Calculated properties

r2SCAN run on Pt diffusion in bulk fcc Rh (remark: this method missed its lab check) finished: Qd, including any defect formation = 3.60 eV
RPBE run on Pd diffusion along the coincidence interface of Cu(111) with Ru(0001), matched at 13:12 surface cells, rotated by 16.1°, Ru strained by -2.7% and -2.7% (remark: the same calculation in r2SCAN missed its lab check; an idealized interface) finished: Q along [-101] (formation + migration) = 1.53 eV, Q along [1-21] (formation + migration) = 1.53 eV, activation energy difference relative to bulk diffusion, along the easiest direction = -0.29 eV, activation energy of the triple product sδD_gb minus that of bulk diffusion (easiest direction) = -0.31 eV
RPBE run on Re migration along the hcp Ru (11-22)[1-100] symmetric tilt GB (remark: the same calculation in r2SCAN missed its lab check) finished: Q along [1-100] (formation + migration) = 4.20 eV, Q along [11-2-3] (formation + migration) = 3.32 eV, activation energy difference relative to bulk diffusion, along the easiest direction = -1.62 eV, activation energy of the triple product sδD_gb minus that of bulk diffusion (easiest direction) = -1.67 eV
RPBE run on N diffusion along the coincidence interface of Cu(111) with Ta-terminated trigonal Ta2N(0001), 13:9 lattice match, 13.9° rotation, strains of -1.2% and -1.2% in Ta2N (remark: the same calculation in r2SCAN missed its lab check; an idealized interface; some host atoms leave their sites in the lowest form; may depend on the cell's width) finished: Q along [-101] (formation + migration) = 1.06 eV, Q along [1-21] (formation + migration) = 1.06 eV, activation energy difference relative to bulk diffusion, along the easiest direction = 0.20 eV, activation energy of the triple product sδD_gb minus that of bulk diffusion (easiest direction) = -2.32 eV